crystal & case & method & remark & result \\
\hline
unsupported (011) nanosheet comprising 4 cationic layers of m-ZrO2 (P21/c) & without adsorbed species & r2SCAN+rVV10 & this method missed its lab check & change from the bulk in the spacing between cation layers 1 and 2 (counted from the surface, mean of both faces) -21.4 %; change from the bulk in the spacing between cation layers 2 and 3 (counted from the surface, mean of both faces) 12.2 % \\
amorphous phase of In-Ga-Zn-O with 3:1:2 cation stoichiometry & Ga atom (bonded to 5 O; to 4 O without the defect; 3.05 Å from the defect) at an O vacancy holding one H (charge +1; as H on metal; the missing O was bonded to 2 In, 1 Ga and 1 Zn; nearest metals In at 2.0 Å, In at 2.2 Å, Ga at 2.3 Å, Zn at 2.9 Å and Ga at 3.3 Å) & DFT (r2SCAN) & not checked against measurements; a learned potential made the glass; without the cell's charged background, about 0.2 eV higher per unit of positive charge; with the core hole its sign may differ & initial-state Ga 1s binding-energy shift (relative to its element's mean in the defect-free film) 0.28 eV; initial-state Ga 1s binding-energy shift (relative to the same atom without the defect) -0.06 eV \\